DFT results

| Formula | Symmetry | Theory | D_calc [g/cc] | Energy relative to competing phases [meV atom⁻¹] | Atomization energy per atom [eV atom⁻¹] |
|---|---|---|---|---|---|
| Cs2CuO2 | P42/mbc | r2SCAN | 5.16 | 159 | 3.19 |
| BaSrTcO4 | P4/nmm | r2SCAN+rVV10 | 6.29 | 3 | 5.83 |